Simulation summary

- zirconium zinc silicide (Zr₂ZnSi₂) [C2/c, #15]: PBEsol energy of formation -0.81 eV per atom